DFT results

transition-state theory on r2SCAN+rVV10 run on amorphous hydrogenated silicon carbide (a-SiC:H) containing 42 at.% hydrogen (Si40C44H60 model), reaction Si-CH3 + H2S → Si-SH + CH4 of one molecule with one Si-CH3 bond, at one 1.89 Å bond picked as typical, with the attacked Si bonded to 4 C, and the leaving C to 3 H and 1 Si at angles of 111°, 111° and 112° to the bond (remark: not checked against measurements; the glass is a bond-switching model; no tunnelling or back reaction) finished: pre-exponential factor including the ZPE term at 25 °C (log10 of the value in s⁻¹) = 13.2, log10 of the reaction rate constant k in s⁻¹ at 400 °C, starting from the molecular precursor state beside the bond = 0.8, common logarithm of the rate per bond in s⁻¹ at sorption equilibrium with 1 bar of gas at 400 °C = -14.2, pre-exponential factor including the ZPE term at 400 °C (log10 of the value in s⁻¹) = 13.2, log10 of the reaction rate constant k in s⁻¹ at 900 °C, starting from the molecular precursor state beside the bond = 6.1, common logarithm of the rate per bond in s⁻¹ at sorption equilibrium with 1 bar of gas at 900 °C = -5.8
transition-state theory on r2SCAN+rVV10 run on amorphous GeS2, reaction S-S + H2 → S-H + H-S of one molecule with one S-S bond, at one 2.05 Å bond picked for a low transition state and as typical, with the attacked S bonded to 1 S and 1 Ge, and the leaving S to 1 S and 1 Ge at an angle of 100° to the bond (remark: not checked against measurements; a learned potential made the glass; other bonds change too; no tunnelling or back reaction) finished: pre-exponential factor including the ZPE term at 25 °C (log10 of the value in s⁻¹) = 11.8, log10 of the reaction rate constant k in s⁻¹ at 400 °C, starting from the molecular precursor state beside the bond = -3.1, pre-exponential factor including the ZPE term at 400 °C (log10 of the value in s⁻¹) = 11.5, log10 of the reaction rate constant k in s⁻¹ at 900 °C, starting from the molecular precursor state beside the bond = 2.9, pre-exponential factor including the ZPE term at 900 °C (log10 of the value in s⁻¹) = 11.3
transition-state theory on r2SCAN+rVV10 run on a-Si:H with C_H = 10 at.% (simulation cell: H12Si108), reaction Si-H + HBr → Si-Br + H2 of one molecule with one Si-H bond, at one 1.49 Å bond picked for a low transition state, with the attacked Si bonded to H at 1.49, Si at 2.32, Si at 2.32 and Si at 2.35 Å, and the leaving H to 1 Si (remark: not checked against measurements; a learned potential made the glass; other bonds change too; the highest of 3 saddles; a higher saddle may lie on the way; no tunnelling or back reaction) finished: pre-exponential factor including the ZPE term at 25 °C (log10 of the value in s⁻¹) = 13.2, log10 of the reaction rate constant k in s⁻¹ at 400 °C, starting from the molecular precursor state beside the bond = 11.5, pre-exponential factor including the ZPE term at 400 °C (log10 of the value in s⁻¹) = 12.8, log10 of the reaction rate constant k in s⁻¹ at 900 °C, starting from the molecular precursor state beside the bond = 12.0, pre-exponential factor including the ZPE term at 900 °C (log10 of the value in s⁻¹) = 12.7
transition-state theory on r2SCAN+rVV10 run on BPSG (Si28B6P4O75 model, Si:B:P = 14:3:2), reaction B-O + CH3OH → B-OCH3 + H-O of one molecule with one B-O bond, at one 1.37 Å bond picked for a low transition state, with the attacked B bonded to 3 O, and the leaving O to 1 B and 1 Si at an angle of 125° to the bond (remark: not checked against measurements; the glass is a bond-switching model; no tunnelling or back reaction) finished: pre-exponential factor including the ZPE term at 25 °C (log10 of the value in s⁻¹) = 14.6, log10 of the reaction rate constant k in s⁻¹ at 400 °C, starting from the molecular precursor state beside the bond = 4.8, common logarithm of the rate per bond in s⁻¹ at sorption equilibrium with 1 bar of gas at 400 °C = 0.4, pre-exponential factor including the ZPE term at 400 °C (log10 of the value in s⁻¹) = 13.5, log10 of the reaction rate constant k in s⁻¹ at 900 °C, starting from the molecular precursor state beside the bond = 8.2, common logarithm of the rate per bond in s⁻¹ at sorption equilibrium with 1 bar of gas at 900 °C = 2.2
transition-state theory on r2SCAN+rVV10 run on a-SiOCN containing 11 at.% H (Si40O40N18C10H14 cell), reaction Si-N + CH3OH → Si-OCH3 + H-N of one molecule with one Si-N bond, at one 1.72 Å bond picked as typical, with the attacked Si bonded to 2 O and 2 N, and the leaving N to 3 Si at angles of 122° and 127° to the bond (remark: not checked against measurements; the glass is a bond-switching model; other bonds change too; the attacked bond doesn't fully break; no tunnelling or back reaction) finished: pre-exponential factor including the ZPE term at 900 °C (log10 of the value in s⁻¹) = 12.7